Simulation summary

NH4BF4 in F-43m, element: B, hole: whole
functional: r2SCAN, with a whole hole
first inflection of the B K edge with a whole hole: 198.7 eV
first peak of the B K edge with a whole hole: 199.1 eV
cross-section at the first peak of the B K edge with a whole hole: 32.629 Mb
tallest peak of the B K edge with a whole hole: 199.1 eV